Task: estimate the r2SCAN-L result for Sr3Mg2 (P4/mmm).
Answer: average DOS within approximately ±0.4 eV of the Fermi level 1.008 states/eV per atom

Q: What does r2SCAN+rVV10 give for Ga at the Zn position in SrZn2 (No. 191) (1 of 24 replaced)?
A: The average DOS within approximately ±0.4 eV of the Fermi level is 0.653 states/eV per atom.

Q: What does GGA-PBEsol give for TaNb4Ga3 (No. 140)?
A: The average DOS within approximately ±0.4 eV of the Fermi level is 0.678 states/eV per atom.

Q: What does HSE06 hybrid DFT give for a neutral Sc antisite on the Ru site (site 2 of 3) in Sc6Ru5Fe (No. 71) (simulation box of 24 atoms)?
A: The average DOS within approximately ±0.4 eV of the Fermi level is 0.412 states/eV per atom, the spin polarization near the Fermi level is 0.42 %, the M_tot per cell is 4.64 Bohr magnetons and the largest single-site spin moment (m_max) is 2.983 Bohr magnetons.

Q: What does HSE06 hybrid DFT give for HfV3O8 (No. 8)?
A: The average DOS within approximately ±0.4 eV of the Fermi level is 0.019 states/eV per atom and the largest single-site spin moment (m_max) is 0.845 Bohr magnetons.

Q: What does optB88-vdW give for CaZn2Al2 (P4/nmm)?
A: The average DOS within approximately ±0.4 eV of the Fermi level is 0.347 states/eV per atom.

Q: What does r2SCAN meta-GGA give for Al at the Si position in Ni7Si (No. 225) (1 of 4 replaced)?
A: The average DOS within approximately ±0.4 eV of the Fermi level is 0.911 states/eV per atom, the M_tot per cell is 15.05 Bohr magnetons and the largest single-site spin moment (m_max) is 0.846 Bohr magnetons.

Task: estimate the r2SCAN meta-GGA result for ScHfPd4Pt2 (No. 115).
Answer: average DOS within approximately ±0.4 eV of the Fermi level 0.473 states/eV per atom and ΔH_mix relative to ScHfPt6 (P4/mmm) and ScHfPd6 (P4/mmm) -11.33 meV atom⁻¹

Q: What does GGA-PBEsol give for MnRh2TeO8 (No. 10)?
A: The average DOS within approximately ±0.4 eV of the Fermi level is 0.411 states/eV per atom, the spin polarization near the Fermi level is 10.12 % and the largest single-site spin moment (m_max) is 2.088 Bohr magnetons.

Task: estimate the r2SCAN+D3(BJ) result for Cd at the Ga position (site 4 of 6) in Ga6N3P2As (No. 6) (1 of 12 replaced).
Answer: average DOS within approximately ±0.4 eV of the Fermi level 0.076 states/eV per atom

Task: estimate the r2SCAN meta-GGA result for SrAu3Sn2 (No. 12).
Answer: average DOS within approximately ±0.4 eV of the Fermi level 0.300 states/eV per atom

Task: estimate the GGA-PBEsol result for O at the N position in Ca2RhPdN (No. 123) (1 of 6 replaced).
Answer: average DOS within approximately ±0.4 eV of the Fermi level 0.458 states/eV per atom